Simulation summary

PBEsol gives Hf4VC2N3 in #107 an electronic density of states near the Fermi level (within about 0.2 eV) of 0.409 states/eV per atom.